Calculations on the reaction O-[C4H12NSi]* + HfCp2Me2 → O-Hf(C5H5)2Me* + [C4H12NSi]Me (HfCp2Me2 = bis(cyclopentadienyl)dimethylhafnium) at a full inhibitor layer of bis(dimethylamino)dimethylsilane (bound by SiMe2(NMe2)2 + H* → SiC4H12N* + C2H7N; 2.1 per nm²), less one molecule per cell, on amorphous SiO2 with 4.1 OH per nm² (1.45 nm² cell) with ωB97M-V//r2SCAN+rVV10 (remark: not checked against measurements; a higher saddle may lie on the way; from a constrained structure, not a true saddle; one patch of a glass that a learned potential made; the reference layer relaxed to a lower form; the slab has a lower form) yield a transition-state energy relative to the separated reactants of 2.07 eV and a reaction barrier from the adsorbed state of 3.03 eV.

Calculations on the reaction Ru(dmbd)(CO)3 → C9H9O3Ru* + H* (by C-H scission; Ru(dmbd)(CO)3 = tricarbonyl(2,3-dimethylbutadiene)ruthenium) at a full inhibitor layer of acetylacetone (enol) (bound by Hacac → C5H7O2* + ½ H2; 2.5 per nm²) on bare ruthenium(0001) (1.57 nm² surface unit cell) with rev-vdW-DF2//r2SCAN+rVV10 (remark: not checked against measurements; an unconfirmed saddle; its electronic state is in doubt) yield a transition-state energy relative to the separated reactants of 1.17 eV, a reaction barrier from the adsorbed state of 1.83 eV and a transition-state destabilization by the inhibitor (positive if raised), inhibited minus uninhibited surface at their respective best sites of 4.35 eV.

Calculations on the reaction N-H* + Mo(NtBu)2(NMe2)2 → N-Mo(NtBu)2(NMe2)* + HNMe2 (Mo(NtBu)2(NMe2)2 = bis(tert-butylimido)bis(dimethylamido)molybdenum) at a full inhibitor layer of acetic acid (bound by AcOH + NH2* → C2H3O2* + NH3; 4.3 per nm²), less one molecule per cell, on amorphous Si3N4 with 4.3 NH2 and 4.3 NH per 100 Å² of surface (1.16 nm² surface unit cell) with rev-vdW-DF2//r2SCAN+rVV10 (remark: not checked against measurements; an unconfirmed saddle; its edge-sharing tetrahedra may be unusually reactive; one patch of a glass that a learned potential made; the slab has a lower form) yield a transition-state energy relative to the separated reactants of 0.82 eV, a reaction barrier from the adsorbed state of 1.66 eV and a transition-state destabilization by the inhibitor (positive if raised), inhibited minus uninhibited surface at their respective best sites of 1.04 eV.

With r2SCAN+rVV10, we obtain for the reaction MoCl5 → MoCl4* + Cl* at a full inhibitor layer of 1-octanethiol (bound by OctSH + OH* → C8H17S* + H2O; 4.5 per nm²), less one molecule per cell, on OH-terminated amorphous Al2O3 (7.2 OH nm⁻²) (1.11 nm² surface unit cell) (remark: not checked against measurements; from a constrained structure, not a true saddle; one patch of a glass that a learned potential made; the slab has a lower form) a transition-state energy relative to the separated reactants of -0.06 eV, a reaction barrier from the adsorbed state of 1.33 eV and a transition-state destabilization by the inhibitor (positive if raised), inhibited minus uninhibited surface at their respective best sites of 1.70 eV.